| Compound | Symmetry | Case | Functional | Remark | Isotropic part of the ⁸⁹Y hyperfine tensor [MHz] | Y-89 axial HFCC b (A∥ = a_iso + 2b) [MHz] |
|---|---|---|---|---|---|---|
| cubic Y2O3 | Ia-3 | Sb on Y's site, charge +1, spin 1/2, on the Y site with 6 O at a mean 2.28 Å, about C3 symmetry, nucleus: Y with 6 O at 2.24 to 2.32 Å, 4.02 Å from the atom with the most spin, mean of 3 alike | DD-PBE0 on HSE06 geometries | this charge is never the stable one; the isotropic part lacks core polarization | -3.26 | -0.36 |